First-principles data

At the r2SCAN meta-GGA level, AlCr4SiC2 (P-6m2) shows a formation energy per atom of -0.11 eV per atom.

According to r2SCAN meta-GGA, Ni6W6C (Fd-3m) has a formation energy per atom of -0.07 eV per atom.

At the r²SCAN+U level, V4MnCu3O14 (P1) shows a formation energy per atom of -1.93 eV per atom.

According to r2SCAN meta-GGA, Ag2SiSe3 (P21/c) has a formation energy per atom of -0.34 eV per atom.